| formula | symmetry | case | functional | remark | energy of formation for net charge -1 with the electron chemical potential at the VBM [eV] |
|---|---|---|---|---|---|
| GaAlSb2 | #115 | substitutional P on the Ga site, an ordered alloy, in the growth that favours it most, with chemical potentials relative to the elements of -0.98 eV for P and -0.41 eV for Ga | r2SCAN+rVV10 with HSE06 band edges | not converged with the cell's size; not checked against measurements | 3.95 |